## tetragonal AuInOSe in P4mm
DFT (PBEsol) results
density of states within about 0.2 eV of the Fermi level: 0.362 states/eV per atom

## cubic GeSc4Te3 in Pm-3m
MS-B86bl results
remark: doubtful
density of states within about 0.2 eV of the Fermi level: 0.441 states/eV per atom